First-principles data

Calculations on a neutral B interstitial defect (Bᵢ) in CuAu₂Te₄ [#12] (supercell size: 28 atoms) with DFT-PBEsol yield a density of states within about 0.4 eV of the Fermi level of 0.467 states/eV per atom.
With DFT-PBEsol, we obtain for a substitutional Si impurity at the Al site (Si_{Al}) in Cu₂ZnAlSe₄ [#121] (1/4 substitution) a density of states within about 0.4 eV of the Fermi level of 0.434 states/eV per atom.
With MS-B86bl, we obtain for LaPt₄ [#139] a density of states within about 0.4 eV of the Fermi level of 1.032 states/eV per atom.
Calculations on a neutral La antisite on the Zn site (La_{Zn}) in LaNi₄Zn₂ [#139] (supercell size: 28 atoms) with HISS yield a density of states within about 0.4 eV of the Fermi level of 0.354 states/eV per atom.
Calculations on a neutral Nb vacancy in Ca4HfNb3N8 [R-3m] (32-atom cell) with mBEEF yield a density of states within about 0.4 eV of the Fermi level of 0.191 states/eV per atom.
With DFT (LDA), we obtain for Co4InSe8 [I-4m2] a density of states within about 0.4 eV of the Fermi level of 0.726 states/eV per atom.
Calculations on a substitutional Cu impurity at the Cr site (Cu_{Cr}) in Cr₂Ir [#227] (1/16 substitution) with DFT-r2SCAN yield a density of states within about 0.4 eV of the Fermi level of 0.761 states/eV per atom.
Calculations on Co₃PtCu₈Al₂ [#6] with DFT-r2SCAN yield a density of states within about 0.4 eV of the Fermi level of 0.491 states/eV per atom, a spin polarisation near the Fermi level of -39.05 % and a largest spin moment on one atom of 1.957 μB.
Calculations on a neutral Nb monovacancy (V_{Nb}) (site 4 of 6) in Nb₁₃Au₃ [#47] (supercell size: 32 atoms) with optPBE-vdW yield a density of states within about 0.4 eV of the Fermi level of 1.082 states/eV per atom.
Calculations on A15 V₃Ir [#223] with optB86b-vdW yield a density of states within about 0.4 eV of the Fermi level of 0.857 states/eV per atom.
With DFT-HSE06, we obtain for a neutral O interstitial defect (Oᵢ) in HfTa₃C₂ [#194] (supercell size: 48 atoms) a density of states within about 0.4 eV of the Fermi level of 0.403 states/eV per atom.
With DFT-PBEsol, we obtain for a neutral Cu monovacancy (V_{Cu}) in CaAu₁₀Cu₂ [#2] (supercell size: 26 atoms) a density of states within about 0.4 eV of the Fermi level of 0.292 states/eV per atom.
Calculations on TaMoSi₂C₄ [#156] with SOGGA yield a density of states within about 0.4 eV of the Fermi level of 0.371 states/eV per atom.
Calculations on a neutral Ag monovacancy (V_{Ag}) (site 1 of 4) in Ag₅Al₃ [#115] (supercell size: 32 atoms) with OFR2 yield a density of states within about 0.4 eV of the Fermi level of 0.273 states/eV per atom.
With HISS, we obtain for La₂Pt₅Zn₅ [#47] a density of states within about 0.4 eV of the Fermi level of 0.350 states/eV per atom.
Calculations on Ca₂MgPt₄Al₃ [#115] with vdW-DF2 yield a density of states within about 0.4 eV of the Fermi level of 0.455 states/eV per atom.